Simulation summary

r²SCAN run on hcp-Re(0001)/hcp-Ru(0001) interface, bottom-up layer order, up to 1% applied strain, close-packed rows parallel (remark: an idealized interface) finished: net Bader charge per area of the lower Re = 1.7 e/nm², net Bader charge per area of the upper Ru = -1.7 e/nm²